Simulation summary

BiNbReO6 [Pna21], (001) surface
functional: r²SCAN
remark: may be polar
surface energy γ: 1.08 J/m²

monoclinic RbTiTe2(10-1) slab [C2/m]
functional: r²SCAN
surface energy γ: 0.13 J/m²

cubic Ir4Ge3(310) slab [I-43d]
functional: r²SCAN
remark: perhaps lowered by a distortion
surface energy γ: 0.18 J/m²

monoclinic magnesium cyanamide(010) slab [C2/m]
functional: r2SCAN+rVV10
surface energy γ: 0.65 J/m²

monoclinic C5H4(20-3) slab [P2_1/m]
functional: r2SCAN+rVV10
surface energy γ: 0.17 J/m²

hexagonal AcAg3Sc2O6(10-10) slab [P6_3/mcm]
functional: r²SCAN
surface energy γ: 0.87 J/m²

Ba3Ta4ReO15 [P4/mbm], (001) surface
functional: r²SCAN
surface energy γ: 1.18 J/m²

Mn2WSi [Fm-3m], (211) surface, no spin
functional: r²SCAN
surface energy γ: 3.46 J/m²

tetragonal BeH(BH4) [I-4], (110)-oriented surface
functional: r²SCAN
surface energy γ: 0.03 J/m²

D019 Fe3Ga(10-10) slab
functional: r²SCAN
surface energy γ: 1.75 J/m²

NaBaAlWO6 [P42/mmc], (112) surface
functional: r²SCAN
remark: may be polar
surface energy γ: 2.94 J/m²

orthorhombic Cs2V2As2S(010) slab [Cmmm]
functional: r2SCAN+rVV10
surface energy γ: 0.12 J/m²